First-principles data

1. H2O + Cl → HCl + OH reaction with all species adsorbed on Mo(321): optB88-vdW//rev-vdW-DF2 (remark: the same calculation in rev-vdW-DF2 missed its lab check) activation energy E_a (reference: reactants adsorbed separately) 1.05 eV
2. the reaction CHCHCHCC* + O* → CCHCHCC* + OH* on Ru(10-11): RPBE//rev-vdW-DF2 activation energy E_a (reference: reactants adsorbed separately) 1.26 eV